* gas-phase reaction Ti(OMe)4 + H2 → TiH(OMe)3 + MeOH: ωB97M-V//PBE0-D3(BJ) (remark: not checked against measurements) activation enthalpy at 298 K (one step, from separated reactants) 138.7 kJ/mol, Gibbs energy of activation at 298 K and 1 bar (one step, from separated reactants) 177 kJ/mol, Gibbs energy of activation at 500 K and 1 bar (one step, from separated reactants) 202 kJ/mol, Gibbs energy of activation at 700 K and 1 bar (one step, from separated reactants) 226 kJ/mol
* gas-phase formation of SiH<sub>2</sub>ClOCHO and HCl from SiH<sub>2</sub>Cl<sub>2</sub> and HCOOH by protonolysis: PW6B95-D3(BJ)//ωB97X-D3(BJ) (remark: the same calculation in ωB97M-V missed its lab check on activation energies) activation enthalpy at 298 K (from separated reactants, singlet path) 60.5 kJ/mol
* gas-phase reaction W(NEtMe)6 → WH(NEtMe)5 + MeN=CHMe: r2SCAN-D4//PBE0-D3(BJ) (remark: not checked against measurements) activation enthalpy at 298 K (one step) 224.9 kJ/mol
* gas-phase reaction GeEt4 + H2S → GeEt3(SH) + C2H6: ωB97M-V//PBE0-D3(BJ) (remark: not checked against measurements; the barrier from the reactants' complex may be much higher) activation enthalpy at 298 K (one step, from separated reactants) 191.5 kJ/mol, Gibbs energy of activation at 298 K and 1 bar (one step, from separated reactants) 235 kJ/mol, Gibbs energy of activation at 500 K and 1 bar (one step, from separated reactants) 264 kJ/mol, Gibbs energy of activation at 700 K and 1 bar (one step, from separated reactants) 292 kJ/mol